{"compound": "wurtzite aluminium nitride", "system": "V_{N}–Si_{Al} pair, charge +1, spin 1/2, about Cs symmetry", "method": "PBEsol on HSE06 geometries", "N↑ − N↓ summed over all Al atoms [electrons]": 0.39, "N↑ − N↓ summed over all N atoms [electrons]": 0.29, "N↑ − N↓ summed over all Si atoms [electrons]": 0.32}
{"compound": "theta-Al2O3", "space_group": "C2/m", "system": "Mg on Al's site, charge +1, spin 1, on the Al site with 6 O at a mean 1.93 Å, about Cs symmetry", "method": "HSE06", "N↑ − N↓ summed over all Al atoms [electrons]": -0.03, "N↑ − N↓ summed over all Mg atoms [electrons]": -0.01, "N↑ − N↓ summed over all O atoms [electrons]": 2.04}